[LDA] MgZnO2 [Pmc2_1] (remark: doubtful: it includes the strain energy of another functional's geometry): ΔE relative to the P3m1 configuration = -1.361 meV/atom
[PBEsol] CdZrO2Se [P4/mmm]: density of electronic states g(E) within roughly 0.2 eV on either side of the Fermi level = 0.228 states/eV per atom
[LDA] Ga3P2As [P3m1]: theoretical direct gap Eg,dir = 1.153 eV
[PBEsol] Nb2TaN3 [C2/m]: crystallographic density Dx = 10.78 g/cm³, average distance from each atom to its closest neighbor = 2.170 Å, unit cell dimension a = 10.19 Å, cell length b = 3.050 Å, c-axis length = 8.923 Å, lattice angle β of the conventional cell = 114.7 °
[MACE-MPA-0 (machine-learned potential)] HfVSn2S8 [C2/m]: mean atomic volume = 22.6 Å³ per atom
[rigid-ion Morse (force field)] cubic strontium titanium oxide, +1.5% uniaxial strain along [111], other dimensions held: lowest optical phonon frequency at Γ (imaginary shown as negative) = 156.1 cm^-1
[PBE] fluorite-type strontium difluoride, +0.5% biaxial strain in the (110) plane: lowest optical phonon frequency at Γ (imaginary shown as negative) = 188.8 cm^-1, orientationally averaged electronic relative permittivity εr,∞ = 2.211; vs experiment: unstrained SrF2 (fluorite, Fm-3m): electronic permittivity 2.07
[r2SCAN] RuCoNiSi6 [P3m1]: density of electronic states g(E) within roughly 0.2 eV on either side of the Fermi level = 0.329 states/eV per atom
[PBEsol] PbGe [P6_3/mmc], at 4.5 GPa (remark: doubtful): average band velocity magnitude at EF = 9.195 10⁵ m/s
[r2SCAN] RuCoIrPtSi8 [Pmm2]: theoretical VBM–CBM gap = 0.00 eV
[PBEsol] Ca2AsCl [P3m1]: CBM effective mass = 0.32 m₀
[HSE06@PBE] BaSrZr2O6 [Amm2], +3% biaxial strain in the (100) plane, other dimensions held: theoretical direct gap Eg,dir = 5.615 eV